crystal	symmetry	method	result
SrNiSb	C2/m	r2SCAN+rVV10	elastic constant C46 11.0 GPa
La3GaOS5	Pnma	r2SCAN	number of electrons in occupied 4p states per Ga atom 1.3; occupied Ga 4p band center relative to the valence band maximum -4.19 eV; number of electrons in occupied 2p states per O atom 4.7; occupied O 2p band center relative to the valence band maximum -2.50 eV; number of electrons in occupied 3p states per S atom 4.6; occupied S 3p band center relative to the valence band maximum -2.08 eV
CdCl2·H2O	#63	HSE06	calculated direct band gap 4.79 eV; calculated fundamental gap including spin–orbit effects 4.51 eV
HfZr3BN3	#221	r2SCAN	ε_2 at 3 eV excluding the intraband (Drude) term 6.0; ε_2 at 5 eV excluding the intraband (Drude) term 8.9